DFT results

At the AM05 level, HfRh$_3$B [#221] (remark: without LO-TO splitting) shows a top optical phonon of 608 cm-1.
According to DFT-PBEsol, TiNi$_2$ [#63] (uniaxially strained by +2% along [010], zero transverse strain) (remark: without LO-TO splitting) has a top optical phonon of 275 cm-1.